Task: estimate the r2SCAN+rVV10 result for the reaction O-H* + Hf(NMe2)4 → O-Hf(NMe2)3* + HNMe2 (Hf(NMe2)4 = tetrakis(dimethylamido)hafnium) at a full inhibitor layer of butanoic acid (bound by nPrCOOH + OH* → C4H7O2* + H2O; 3.4 per nm²) on amorphous SiO2 with 4.1 OH per nm² (1.45 nm² cell) (remark: not checked against measurements; one patch of a glass that a learned potential made; the slab has a lower form).
Answer: reaction energy from the separated reactants to the adsorbed products -0.73 eV and reaction energy between isolated reactants and isolated products -0.54 eV

Task: estimate the scalar-relativistic LDA result for an isolated Ba⁰–Re⁰ atom pair (most stable electronic state found within the spin-unrestricted approach) (remark: unlike r2SCAN's).
Answer: net number of unpaired spins at a separation of 0.7 Å 1